Calculated properties

Q: What does r2SCAN meta-GGA give for TaRuN (P4/nmm)?
A: The density of states within about 0.4 eV of the Fermi energy is 0.573 states/eV per atom.

Q: What does revPBE give for WTaO4 (P-42_1m, #113)?
A: The density of states within about 0.4 eV of the Fermi energy is 0.360 states/eV per atom.

Task: estimate the rev-vdW-DF2 result for NbPt2Se6 (P-3m1, #164).
Answer: density of states within about 0.4 eV of the Fermi energy 0.353 states/eV per atom

Task: estimate the DFT (PBEsol) result for a neutral Ag interstitial in Mg2Ag3In3 (P-6m2) (24-atom cell) (remark: doubtful).
Answer: density of states within about 0.4 eV of the Fermi energy 0.347 states/eV per atom

Q: What does DFT-LDA give for Hf2CN (R-3m, #166)?
A: The density of states within about 0.4 eV of the Fermi energy is 0.234 states/eV per atom.

Q: What does optB88-vdW give for Ta3Nb5 (Pmmm)?
A: The density of states within about 0.4 eV of the Fermi energy is 1.421 states/eV per atom.

Q: What does r2SCAN meta-GGA give for Ge3C (P-4m2)?
A: The density of states within about 0.4 eV of the Fermi energy is 0.080 states/eV per atom, the Hill-averaged shear modulus GH is 77.55 GPa, the VRH-averaged elastic modulus E is 186.7 GPa, the mixing energy relative to Ge and C in the Fd-3m structure is 526.4 meV per atom, the Poisson's ratio (Voigt–Reuss–Hill average) is 0.204 and the longitudinal wave velocity of the polycrystalline aggregate is 6.078 km s⁻¹.

Task: estimate the PBEsol+D3(BJ) result for indium substituting for tin (InSn) (next to 3 S and 3 Se) in Sn2S2SeTe (P3m1, #156) (1 of 8 replaced).
Answer: density of states within about 0.4 eV of the Fermi energy 0.285 states/eV per atom

Q: What does PBE+D3(BJ) give for a neutral interstitial copper atom (Cu_i) in ZrTe2 (P-3m1, #164) (supercell of 27 atoms)?
A: The density of states within about 0.4 eV of the Fermi energy is 0.366 states/eV per atom.

Task: estimate the DFT (PBE) result for AuCuSb2 (P-3m1, #164) (remark: doubtful: the k-mesh, or the interpolation on it, may be too coarse).
Answer: density of states within about 0.4 eV of the Fermi energy 0.388 states/eV per atom

Q: What does r2SCAN meta-GGA give for PtPdSi (F-43m, #216) (remark: doubtful)?
A: The density of states within about 0.4 eV of the Fermi energy is 0.361 states/eV per atom.

Q: What does DFT (PBEsol) give for ZrWO4 (F222)?
A: The density of states within about 0.4 eV of the Fermi energy is 0.410 states/eV per atom.